First-principles data

When the (11$\bar{2}$0) hexagonal YAlCO surface (#186) (8.6 Å thin film) is calculated with r2SCAN+D3(BJ), the calculated minimum direct energy gap is 1.524 eV. When tetragonal IrPd$_8$ (#139) is calculated with SevenNet-0 (machine-learned potential), the volume per atom is 15 Å³ per atom. We ran mBJ on tetragonal BaSrYTaO$_6$ (#82) and found that its m$_e$* is 0.91 m_e. When a neutral Sb vacancy (VSb) in tetragonal GaB$_4$P$_4$Sb (#82) (40-atom simulation cell) is calculated with r2SCAN+D3(BJ), the M$_{tot}$ per cell is 1 μB and the maximum local spin moment is 0.096 μB.